Computed values

compound	case	functional	remark	energy of reactive adsorption from the gas phase, negative for exothermic adsorption [eV]
HfCl₄ on bare tetragonal rutile SnO₂(110)	coverage 0.78 per nm², reacted: split into HfCl3 (on O and Sn) and Cl (on Sn), 1 Hf-Cl bond opened	rev-vdW-DF2//r²SCAN+rVV10	not checked against measurements; depends on the slab's thickness; other products may be lower	-3.48
NF3 adsorbed on α-cristobalite SiO2(101) with 4.9 Si-CH3 per nm²	coverage 0.61 per nm², reacted: split into CH3NF2 (with CH3 from the surface, unbound) and F (on Si), 1 F-N bond opened	RPBE-D3//r²SCAN+rVV10	not checked against measurements; other products may be lower	-3.14
XeF₂ on the wurtzite ZnO(101̄0) facet, hydroxylated with 3.0 terminal and 3.0 bridging OH per nm² and carrying 3.0 H₂O per nm²	coverage 0.75 per nm², reacted: split into Xe (unbound) and 2 × F (on Zn), 2 Xe-F bonds opened	r²SCAN+rVV10	not checked against measurements; other products may be lower	-1.92
acetone adsorbed on Si(100)-(2×1), with one H on each dimer atom	coverage 0.85 per nm², reacted: C3H7O (with H from the surface, on Si)	ωB97M-V//r²SCAN+rVV10	not checked against measurements; other products may be lower	-1.76
CO₂ on the OH/H-terminated Si₀.₅Ge₀.₅(100) surface (OH on each dimer's Si, H on its Ge, on alternate sides of the row)	coverage 0.82 per nm², reacted: 1 of its O on 1 Si, its C on 1 Ge, inserted into a surface bond, and in the surface 1 Ge-Si bond opened	HSE06-D3//r²SCAN+rVV10	not checked against measurements; one random arrangement of the alloy; other products may be lower	-0.63
O₃ on clean Ni(111)	coverage 1.20 per nm², reacted: split into 3 × O (on Ni), 2 O-O bonds opened	vdW-DF2	the same calculation in r2SCAN+rVV10 missed its lab check; other products may be lower	-8.31
HCl adsorbed on fluorinated bixbyite In2O3(111), with 10.1 F per nm²	coverage 0.56 per nm², reacted: split into Cl (on In) and H (on F), 1 Cl-H bond opened	r²SCAN+rVV10	not checked against measurements; one of several forms of this termination; other products may be lower	-1.17
NEt3 adsorbed on Ru(0001), with a full layer of H in fcc hollows	coverage 0.99 per nm², reacted: C6H16N (with H from the surface, unbound)	rev-vdW-DF2	not checked against measurements; other products may be lower	-0.69
HI on clean W(110)	coverage 0.88 per nm², reacted: split into I (on W) and H (on W), 1 I-H bond opened	RPBE	the same calculation in r2SCAN+rVV10 missed its lab check; other products may be lower	-2.65
InCl₃ on clean Co(0001)	coverage 1.19 per nm², reacted: split into In (on Co) and 3 × Cl (on Co), 3 In-Cl bonds opened	r²SCAN+rVV10	this method missed its lab check; counts from the monomer, though the vapour can be largely dimers; other products may be lower	-4.45
GeH4 adsorbed on bare NiSi(010), in the setting Pnma, whose b is the shortest axis	coverage 0.89 per nm², reacted: split into GeH3 (on Ni and Si) and H (on Si), 1 Ge-H bond opened	RPBE	not checked against measurements; the thin slab distorts; the surface is metastable, as it has a lower form; other products may be lower	-0.87
GaN(0001) with OH on three of every four top Ga atoms and H₂O on the fourth, with adsorbed HBr	coverage 0.95 per nm², reacted: split into Br (unbound) and H (on O), 1 Br-H bond opened	HSE06-D3//r²SCAN+rVV10	not checked against measurements; the slab has an unscreened polarization field; the surface is metastable, as it has a lower form; other products may be lower	-1.16
hydroxylated α-Al₂O₃(0001) (15.3 bridging OH per nm²) with adsorbed TaBr₅	coverage 0.73 per nm², reacted: TaOHBr5 (with OH from the surface, unbound)	RPBE-D3//r²SCAN+rVV10	not checked against measurements; other products may be lower	-1.34
hexafluoroacetylacetone (enol) adsorbed on β-Si3N4(0001) with 6.0 NH2 and 6.0 NH per nm²	coverage 0.67 per nm², reacted: split into C5HO2F6 (unbound) and H (on N), 1 O-H bond opened	HSE06-D3//r²SCAN+rVV10	not checked against measurements; other products may be lower	-1.23
SiMeCl3 adsorbed on bare RuAl(110)	coverage 1.00 per nm², reacted: split into SiCH3 (on Al and Ru) and 3 × Cl (on Al and Ru), 3 Si-Cl bonds opened	r²SCAN+rVV10	this method missed its lab check; other products may be lower	-3.65
HfCp2Cl2 adsorbed on bare θ-TaN(0001), ending in Ta	coverage 1.12 per nm², reacted: split into HfC10H10Cl (on Ta) and Cl (on Ta), 1 Hf-Cl bond opened	r²SCAN+rVV10	this method missed its lab check; the surface is metastable, as it has a lower form; other products may be lower	-4.79
O₂ on bare C54-phase TiSi₂(001)	coverage 0.64 per nm², reacted: split into 2 × O (on Si and Ti), 1 O-O bond opened	RPBE	not checked against measurements; the thin slab distorts; the surface is metastable, as it has a lower form; other products may be lower	-7.11
MoF₆ adsorbed on the clean anatase TiO₂(101) surface	coverage 0.86 per nm², reacted: split into MoF5 (on O and Ti) and F (on Ti), 1 Mo-F bond opened	HSE06-D3//r²SCAN+rVV10	not checked against measurements; other products may be lower	-2.28
clean monoclinic HfO₂(1̄11) substrate after H₂O₂ adsorption	coverage 0.76 per nm², reacted: split into O2H (on Hf) and H (on O), 1 O-H bond opened	rev-vdW-DF2//r²SCAN+rVV10	other products may be lower	-1.99
NiCp2 adsorbed on bare Mo(110)	coverage 0.89 per nm², reacted: split into NiC10H9 (on Mo) and H (on Mo), 6 Ni-C and 1 C-H bonds opened	rev-vdW-DF2	the same calculation in r2SCAN+rVV10 missed its lab check; other products may be lower	-5.34
SiMe3(OH) adsorbed on hydroxylated monoclinic ZrO2(-111), with 4.5 bridging OH per nm²	coverage 0.75 per nm², reacted: split into SiC3H9O (on Zr) and H (on O), 1 O-H bond opened	HSE06-D3//r²SCAN+rVV10	not checked against measurements; other products may be lower	-1.89
SiH3(NEt2) adsorbed on bare CoSi2(111), ending in a Si-Co-Si trilayer	coverage 0.91 per nm², reacted: split into SiC4H12N (on Co and Si) and H (on Co and Si), 1 Si-H bond opened	rev-vdW-DF2	not checked against measurements; other products may be lower	-2.35
ZnEt2 adsorbed on bare α-MoO3(010)	coverage 0.77 per nm², reacted: split into Zn (on O) and C4H10 (unbound), 2 Zn-C bonds opened and 1 C-C bond formed	rev-vdW-DF2//r²SCAN+rVV10	not checked against measurements; electrons probably enter the slab's conduction band, so it's sensitive to the cell and method; other products may be lower	-1.97
H2S adsorbed on amorphous InGaZnO4 with 6.9 OH per nm²	coverage 0.86 per nm², reacted: split into SH (on Zn) and H (on O), 1 S-H bond opened	r²SCAN+rVV10	not checked against measurements; one small patch, and a learned potential made the glass; the surface is metastable, as it has a lower form; other products may be lower	-1.23